First-principles data

Ti<sub>2</sub>CN (space group Cmc2<sub>1</sub>, No. 36)
functional: OFR2
heat of formation: -0.98 eV/atom

VFe<sub>2</sub>ScN (space group P4/mmm, No. 123)
functional: optB88-vdW
remark: doubtful: it includes the strain energy of another functional's geometry
heat of formation: -0.40 eV/atom

SrYSi (space group P4/nmm, No. 129)
functional: MS-B86bl
remark: doubtful: it includes the strain energy of another functional's geometry
heat of formation: -0.39 eV/atom

Rb<sub>2</sub>ZnGeTe<sub>4</sub> (space group I-42m, No. 121)
functional: MS2
remark: doubtful: it includes the strain energy of another functional's geometry
heat of formation: -0.62 eV/atom

CsCd<sub>2</sub>BO<sub>3</sub>Cl<sub>2</sub> (space group R32, No. 155)
functional: MS1
heat of formation: -1.75 eV/atom

MgZnCdSe<sub>3</sub> (space group P1, No. 1)
functional: DFT-PBEsol
heat of formation: -0.81 eV/atom

Ti<sub>2</sub>NbC (space group C2/m, No. 12)
functional: revTPSS
remark: doubtful: it includes the strain energy of another functional's geometry
heat of formation: -0.49 eV/atom

Cd<sub>3</sub>S<sub>2</sub>Te (space group Imm2, No. 44)
functional: DFT-r2SCAN
heat of formation: -0.72 eV/atom

CuAl<sub>3</sub>N<sub>2</sub>S<sub>2</sub> (space group P-4m2, No. 115)
functional: DFT-PBEsol
heat of formation: -1.02 eV/atom

HgBe<sub>3</sub>S<sub>2</sub>Se<sub>2</sub> (space group Cmm2, No. 35)
functional: DFT-PBEsol
heat of formation: -0.67 eV/atom

Sn4HgPbS2Te4 (space group Cm)
functional: N12
heat of formation: -0.24 eV/atom

InAuZrCl6 (space group P3m1)
functional: DFT (LDA)
remark: doubtful: it includes the strain energy of another functional's geometry
heat of formation: -1.24 eV/atom

Au3TaSe4 (space group P-43m)
functional: SCAN
heat of formation: -0.36 eV/atom

Ba<sub>2</sub>Pb<sub>2</sub>As<sub>2</sub>O (space group I4/mmm, No. 139)
functional: DFT-PBEsol
heat of formation: -0.94 eV/atom

Al<sub>5</sub>N<sub>4</sub>P (space group Imm2, No. 44)
functional: DFT-HSE06
heat of formation: -1.16 eV/atom

SrHfV2O8 (space group P-3m1)
functional: TM
heat of formation: -2.86 eV/atom

Li<sub>2</sub>PbGeTeS<sub>2</sub>Se (space group Cm, No. 8)
functional: optB88-vdW
heat of formation: -0.83 eV/atom

MgZnGa (space group I4mm, No. 107)
functional: DFT-PBEsol
heat of formation: -0.03 eV/atom

ScV<sub>2</sub>N<sub>3</sub> (space group Immm, No. 71)
functional: BEEF-vdW
remark: doubtful: it includes the strain energy of another functional's geometry
heat of formation: -1.19 eV/atom

Ba<sub>2</sub>CdB<sub>2</sub>O<sub>6</sub> (space group C2/m, No. 12)
functional: DFT-HSE06
heat of formation: -2.55 eV/atom

Ti6SnPb (space group Amm2)
functional: MACE-MPA-0 (machine-learned potential)
heat of formation: -0.19 eV/atom

MnHfO3 (space group R-3)
functional: mBEEF
remark: doubtful: it includes the strain energy of another functional's geometry
heat of formation: -3.04 eV/atom

Nb<sub>4</sub>Co<sub>4</sub>Ga<sub>2</sub>BiSb (space group I-4, No. 82)
functional: DFT-r2SCAN
heat of formation: -0.29 eV/atom

ScAgSSe (space group Cm, No. 8)
functional: WC
remark: doubtful: it includes the strain energy of another functional's geometry
heat of formation: -1.17 eV/atom

AlNiP (space group P-6m2, No. 187)
functional: DFT-HSE06
heat of formation: -0.32 eV/atom

TiW<sub>2</sub> (space group P-3m1, No. 164)
functional: r2SCAN+rVV10
heat of formation: -0.06 eV/atom

Sr<sub>2</sub>AuAl<sub>7</sub> (space group P-4m2, No. 115)
functional: MACE-MPA-0 (machine-learned potential)
heat of formation: -0.33 eV/atom

LaRhGe (space group P-6m2, No. 187)
functional: optPBE-vdW
heat of formation: -0.87 eV/atom

CaAuAs (space group P-6m2, No. 187)
functional: DFT-r2SCAN
heat of formation: -0.95 eV/atom

YAuAg (space group Cmcm, No. 63)
functional: optB88-vdW
heat of formation: -0.69 eV/atom

HfTi<sub>2</sub>Hg<sub>3</sub> (space group P4/mmm, No. 123)
functional: optB88-vdW
remark: doubtful: it includes the strain energy of another functional's geometry
heat of formation: 0.02 eV/atom

Ti3N4 (space group R-3m)
functional: DFT-r2SCAN
heat of formation: -1.53 eV/atom